compound & space group & case & functional & remark & result \\
\hline
alpha-quartz GeO$_{2}$ & P3$_{2}$21, no. 154 & (0001) in-plane biaxial strain of +2% & PBEsol & - & energy relative to the unstrained cell 1.635 meV/atom; mean in-plane stress, positive in tension 1.260 GPa \\
L10 TiGa & P4/mmm & -2.4% biaxial strain in the (001) plane & PET-MAD-S 1.6 (machine-learned potential) & - & energy relative to the unstrained cell 12.01 meV/atom; mean in-plane stress, positive in tension -5.558 GPa \\
CsSrCl3 & P1 & +1.5% shear strain between [100] and [010] & PBE & - & energy relative to the unstrained cell 0.167 meV/atom; shear stress 0.092 GPa \\
CdO & Fm$\bar{3}$m, no. 225 & +1.6% uniaxial strain parallel to [110] & PBE & - & energy relative to the unstrained cell 1.210 meV/atom; uniaxial stress, positive in tension 1.862 GPa \\
MnTe & P6$_{3}$/mmc, no. 194 & [0001], [1$\bar{1}$00] shear strain component = +1.5% & PET-OMat-S (machine-learned potential) & doubtful: it relaxed to a cell whose proportions differ from the given one's by over 8% & energy relative to the unstrained cell 0.407 meV/atom; shear stress 0.348 GPa \\
CoFe & P$\bar{6}$m2, no. 187 & (0001) in-plane biaxial strain of -1% & MEAM (force field) & - & energy relative to the unstrained cell 2.495 meV/atom; mean in-plane stress, positive in tension -3.579 GPa \\
Ag$_{5}$NiSn$_{2}$ & Pmm2, no. 25 & -1% uniaxial strain parallel to [100] & PET-OMat-S (machine-learned potential) & - & energy relative to the unstrained cell 0.359 meV/atom; uniaxial stress, positive in tension -0.647 GPa \\
TaNbP2 & Imm2 & +3% biaxial strain in the (001) plane & r²SCAN & - & energy relative to the unstrained cell 34.48 meV/atom; mean in-plane stress, positive in tension 11.21 GPa \\